DFT-r2SCAN gives the (110) surface of Heusler MnRu2Ga (Fm-3m) (8.4 Å film) (remark: not the ground state; doubtful) a net moment of 0.66 μB/atom. DFT-r2SCAN gives Se(I) in Na₂TcI₆ (R3̄) (1/24 substitution) a density of states within about 0.4 eV of the Fermi level of 0.728 states/eV per atom. WC gives Li(Ag) in PtAg₂Cu₃ (Pmmm) (1/12 substitution) a density of states within about 0.4 eV of the Fermi level of 0.354 states/eV per atom. rVV10 predicts that a 2D form of GeBiTe₃ (P3̄1m) (3-layer slab) has an electron affinity of 4.83 eV. DFT-r2SCAN gives Pb(Sb) (site 2 of 3) in La₂MnPd₃Sb₄ (C222) (1/12 substitution) (remark: not the ground state) a density of states within about 0.4 eV of the Fermi level of 0.382 states/eV per atom, a spin polarisation near the Fermi level of -7.38 %, a net spin moment of the cell of 13.61 μB and a largest spin moment on one atom of 4.202 μB. PET-OMat-S (machine-learned potential) gives WIr₅Al₄(110) surface (P4/mmm) (8.2 Å thick film) a surface energy of 2.21 J/m2. HSE12s predicts that Zn(Pt) (site 2 of 4) in Zr₂NbPt₉ (P4/mmm) (1/18 substitution) (remark: doubtful: the average over energy may be far from the value at the Fermi level itself, and can even change the other way) has a density of states within about 0.4 eV of the Fermi level of 0.611 states/eV per atom. DFT-PBEsol gives the (11-20) surface of CsNdS2 (R-3m) (4.2 Å film) a density of states within about 0.2 eV of the Fermi level of 1.928 states/eV per atom, a spin polarisation near the Fermi level of 100 % and a largest spin moment on one atom of 2.903 μB. DFT-HSE06 predicts that WPt₂Ni₂(001) surface (C2/m) (8.6 Å thick film) has a density of states within about 0.2 eV of the Fermi level of 0.782 states/eV per atom. DFT-PBEsol gives Li(Se)[0] (3-fold site) in Cs₂Li₂ThSe₄ (C2/m) (periodic cell with 27 atoms) (remark: doubtful: the moment doesn't fit the electron count, so bands are partly filled on this k-mesh) a net spin moment of the cell of 0.759 μB and a largest spin moment on one atom of 0.102 μB. HISS gives Ru2Co3 (Immm) a net moment of 1.32 μB/atom. DFT-HSE06 gives As(Ta)[0] in Ba₂TaAs₃ (Cmcm) (24-atom cell, chemical potentials of the pure elements) (remark: doubtful: it includes the strain energy of another functional's geometry) a defect formation energy of 3.18 eV.